Calculated properties

compound; symmetry; case; method; energy relative to the unstrained cell [meV/atom]; mean in-plane stress, positive in tension [GPa]
S3 Se1 Te2 Zr3; Cm; biaxial ε∥ = -1.5%, (001) plane; optPBE-vdW; 5.243; -2.009